Calculated properties

optB88-vdW predicts that a neutral P vacancy (site 3 of 3) in AsP3 in R3m (64-atom cell) has an electronic density of states near the Fermi level (within about 0.4 eV) of 0.157 states/eV per atom.